## TiHfO$_4$ in I4$_1$/amd
DFT-PBEsol results
theoretical band gap: 3.57 eV
measured: TiHfO4 (orthorhombic, Pbcn): optical gap 3.42 eV (film, annealed, indirect allowed transition, XPS Hf:Ti 0.38:0.62, optical absorption)

## tetragonal BaCaZr₂O₆ in P4/mmm
DFT-PBEsol results
theoretical band gap: 3.13 eV

## rock-salt PbS in Fm-3m
GW (G0W0 from PBE) results
theoretical band gap: 0.49 eV
measured: band gap 0.42 eV (300 K)

## InCuSi$_2$O$_6$ in C2/c
DFT-HSE06 results
theoretical band gap: 2.84 eV

## ZnCdTe$_2$ in P3m1, +1.6% uniaxial strain along [1-100], other dimensions held
GLLB-SC results
theoretical band gap: 1.34 eV

## gamma-Si3N4 in Fd-3m, at 16 GPa
PBE+D4 results
theoretical band gap: 3.60 eV
measured: Si3N4 (γ, spinel, Fd-3m) at ambient pressure: band gap 5.05 eV

## 4H-Ge in P6$_3$/mmc, -4.5% biaxial strain in the (0001) plane
GFN1-xTB (tight binding) results
theoretical band gap: 0.00 eV

## ZrSeS in P3m1
DFT-r2SCAN results
theoretical band gap: 0.99 eV
measured: ZrSeS (P-3m1): band gap 1.46 eV (single crystal, n-type, approximate)

## rock-salt InN in Fm-3m, on the lattice of HfN
r2SCAN+rVV10 results
theoretical band gap: 1.20 eV
measured: unstrained InN (P63mc): band gap 0.7 eV (300 K, direct)

## Ti$_3$ZrO$_8$ in C222, +1.6% biaxial strain in the (010) plane
GFN1-xTB (tight binding) results
theoretical band gap: 1.72 eV

## ThLi$_2$N$_2$ in P$\bar{3}$, at 9 GPa
HSEsol results
theoretical band gap: 3.15 eV

## Nb2O5 in Pmmn, +1% uniaxial strain along [001]
AM05 results
theoretical band gap: 2.28 eV
measured: unstrained Nb2O5 (phase not stated): band gap 3.4 eV (approximate)

## AlPt$_2$Ti$_2$P in R3m
r2SCANh results
theoretical band gap: 1.42 eV

## Zn$_4$S$_3$Se in Pm
DFT-PBEsol results
theoretical band gap: 1.76 eV

## NbNaSeS in P$\bar{6}$m2, -1.5% uniaxial strain along [0001]
PBE+rVV10L results
theoretical band gap: 0.61 eV

## Cd2SSe in P-4m2, +3% biaxial strain in the (110) plane
DFT-PBE results
theoretical band gap: 0.53 eV